Y4Pt6ZnPdCd4 in Cm, no. 8 by PET-MAD-S 1.6 (machine-learned potential) => formation energy -0.9 eV per atom
V3W3Mo2 in Immm, (010) surface, 8.7 Å film by HSE => computed electronic band gap 0.0 eV
Hf4Zr3Ti3CuRh in R3m, no. 160 by SOGGA => cell volume per atom 19 Å³ per atom
monoclinic Cu2SiS3(010) in Cc, no. 9, 16.6 Å slab by MGGAC => E_vac − E_CBM 4.7 eV